DFT results

strontium bismuth oxide Sr4BiO7 (space group P21) by DFT (r2SCAN) -> hole effective mass along a direction 6° from [101] 3.2 mₑ, hole effective mass along b 4.1 mₑ, hole effective mass along a direction 9° from [10−1] 16 mₑ
Cr1 P1 S1 (space group P213) by r2SCAN shifted to the HSE06 gap -> long-wavelength index of refraction 3.40, high-frequency dielectric constant 11.5, index of refraction at 589 nm 4.03, direct absorption edge (α = 1 μm⁻¹) 2.43 eV, calculated absorption edge offset above E_g 0.22 eV, direct absorption edge (α = 10 μm⁻¹) 2.54 eV
C5H7ClNO4PZn (space group P21/c) by r2SCAN+rVV10 -> average electron effective mass 29.00 mₑ
C10H13Cl3CoN4 (space group Cc) by r2SCAN+rVV10 -> magnetic polarization J 0.10 T
FeWN2 (space group P63/mmc) by DFT (r2SCAN) -> avg. Bader vol. (Fe) 8.9 Å3, avg. Bader vol. (W) 10.5 Å3, avg. Bader vol. (N) 9.9 Å3
calcium lanthanum tin oxide Ca2LaSnO (space group P4/mmm) by DFT (r2SCAN) -> calcium electric field gradient (V_zz) -2.68 ×10²¹ V/m², asymmetry parameter of the electric field gradient at Ca 0.44, abs(C_Q) for Ca 2.65 MHz, highest nuclear quadrupole resonance frequency of calcium 0.556 MHz, lanthanum electric field gradient (V_zz) -9.29 ×10²¹ V/m², asymmetry parameter of the electric field gradient at La 0.00
intermetallic Y2NiIr (space group Amm2) by DFT (r2SCAN) -> second-order elastic constant C44 41.6 GPa, second-order elastic constant C55 46.5 GPa, second-order elastic constant C66 41.8 GPa
VFeRuPt (space group Pmmm) by DFT (r2SCAN) -> bulk modulus 211 GPa
manganese molybdenum oxide MnMoO4 (space group I-4) by r2SCAN+U+rVV10 -> asymmetry parameter of the electric field gradient at O 0.01, abs(C_Q) for O 2.27 MHz, highest nuclear quadrupole resonance frequency of oxygen 0.680 MHz
barium palladium platinum germanide Ba2PdPt3Ge4 (space group P-4m2) by DFT (r2SCAN) -> bulk modulus 92 GPa
titanium oxide Ti2O3 (space group P-1) by r2SCAN+U -> mean Bader effective charge Q_B of Ti 2.05 e, mean Bader effective charge Q_B of O -1.36 e
intermetallic Sr2Rh4ZnSn3 (space group P-4m2) by DFT (r2SCAN) -> abs(C_Q) for Zn 6.08 MHz, highest nuclear quadrupole resonance frequency of zinc 1.82 MHz